Computed values

Q: What does PET-OMat-S (machine-learned potential) give for Co substituting for Si (next to 2 C) in CSi3 in P-4m2 (1 in 24)?
A: The energy of substitution is -0.8 eV.

Q: What does GGA-PBE give for a neutral tin-on-germanium antisite defect (Sn_{Ge}) in rhombohedral Sn4C3Ge in #160 (supercell size: 32 atoms)?
A: The average DOS within approximately ±0.4 eV of the Fermi level is 0.223 states/eV per atom.